When a Cu atom occupying an Ir lattice site (Cu_Ir) in LaIrSiP (space group P4/nmm) (substituted fraction x = 1/8) is calculated with GGA-PBEsol, the density of states within about 0.4 eV of the Fermi energy is 0.413 states/eV per atom. We ran r²SCAN on Zr4As3 (space group I-43d) and found that its density of states within about 0.4 eV of the Fermi energy is 0.605 states/eV per atom.